Computed values

compound & space group & theory & remark & most negative phonon frequency [cm^-1] & maximum phonon wavenumber [cm^-1] & maximum longitudinal phonon frequency at the Gamma point [cm^-1] \\
\hline
BiMg2MnO6 & Cmcm & r2SCAN+U & has imaginary modes & -59 & 946 & 936 \\